Q: What does PBE+D3(BJ) give for a Te-on-S substitution (Te(S)) in In3GaSe3S (P3m1) (substituted fraction x = 1/4)?
A: The unit-cell parameter a is 3.946 angstrom, the c is 16.76 angstrom, the mean dopant–neighbour distance over the 3 closest atoms is 2.805 angstrom and the change in cell volume per atom is 2.473 %.

Task: estimate the SevenNet-0 (machine-learned potential) result for a Sn-on-Ga substitution (Sn(Ga)) in InGaAl2N4 (Pm) (substituted fraction x = 1/4).
Answer: energy of substitution 1.3 eV

Task: estimate the r2SCAN meta-GGA result for an Al-on-Zn substitution (Al(Zn)) in Y2PtZn (P4/mmm) (substituted fraction x = 1/8).
Answer: near-Fermi-level density of states (DOS, window half-width ≈ 0.4 eV) 0.532 states/eV per atom

Task: estimate the GGA-PBE result for the (0001) surface of beta-Si3N4 (P63/m) (7.3 Å film).
Answer: electron affinity (EA) 3.9 eV
In the lab, Si3N4 (amorphous) shows an electron affinity of 2.1 eV.

Task: estimate the GGA-PBE result for an AgAl3(100) slab (C2/m) (14.3 Å thick film).
Answer: surface formation energy 0.7 J/m²

Task: estimate the PET-OMat-S (machine-learned potential) result for FeNiB2 (Amm2).
Answer: V/N 8 A^3/atom

Q: What does DFT-LDA give for a neutral missing Se atom (v(Se)) in Ga4TeSeS2 (R3m) (32-atom supercell)?
A: The net spin magnetization integrated over the cell is 0.000 μB and the highest spin moment of any atom is 0.000 μB.

Task: estimate the DFT-LDA result for a NiPt(11-20) slab (R-3m) (9.3 Å thick film).
Answer: ⟨dNN⟩ 2.506 angstrom, height difference between the highest and lowest nuclei in the film 7.863 angstrom and smallest interatomic separation 2.428 angstrom